crystal; symmetry; functional; result
ScPt2Au; I4/mmm; r2SCAN; "Sc 3d PDOS per atom integrated over occupied states 1.8; centroid of the occupied Sc 3d PDOS (EF = 0) -2.93 eV; Pt 5d PDOS per atom integrated over occupied states 9.1; centroid of the occupied Pt 5d PDOS (EF = 0) -3.01 eV; Au 5d PDOS per atom integrated over occupied states 9.6; centroid of the occupied Au 5d PDOS (EF = 0) -4.83 eV"
CuTeF6; Cc; r²SCAN+U; "F 2p PDOS per atom integrated over occupied states 5.6; occupied F 2p band center relative to the valence band maximum -3.45 eV"